According to rev-vdW-DF2//r2SCAN+rVV10, the etch step (*NH)3SiF + HF(g) + HF(g) → (*NH)2SiF2 + *NH2 + HF(g) (HF breaking the Si-N back bond, with a second HF as the proton's relay; NH in place of three of the site's O neighbours) on α-cristobalite SiO2(101) with 4.9 single silanols per nm² (1.63 nm² cell) (remark: r2SCAN+rVV10 missed its lab check on barriers; a higher saddle may lie on the way; the saddle covers only a later part of the step; the saddle covers only part of the step) has a transition-state energy relative to the adsorbed products of 0.28 eV.

According to hybrid DFT (HSE06), a Si dangling bond (backed by three Si, a centre of the Pb family) near the interface of SiO2 on Si0.75Ge0.25(110) strained to the silicon lattice (0.7 Å into the Si0.75Ge0.25 from interface 2, total charge 0, reaction: Si-H → H in one of that atom's back bonds) (remark: one path at one site in one model; the end is hardly a minimum; this method missed its lab check) has a barrier height for the reverse reaction of 0.01 eV and a total-energy change from initial to final state of 1.99 eV.

According to HSE06-D3(BJ)//r2SCAN+rVV10, the etch step *HfF2 + HF(g) → *HfF2-F + H (on 1 O), where F is shared with Hf (HF splitting its H-F bond; once the site has reacted with 2 HF) on pristine monoclinic HfO2(001) (surface area of 1.06 nm² per cell) (remark: not checked against measurements; a barrierless path may exist; a higher saddle may lie on the way; a lower path may exist; the product is barely a minimum; the saddle covers only a later part of the step; the saddle covers only part of the step; the saddle may be that of another motion; the surface is metastable, as it has a lower form) has an energy barrier for the back reaction of 0.00 eV.

According to hybrid DFT (HSE06), a regular Si-Si bond near the SiO2/Si(001) interface (model 3) (1.6 Å into the Si from interface 1, total charge 0, reaction: Si-Si + H2S → Si-SH + H-Si) (remark: one path at one site in one model; an end point may not be fully relaxed; more than one step, with one saddle converged; the products have a lower arrangement; not checked against measurements) has a barrier height for the reverse reaction of 1.08 eV.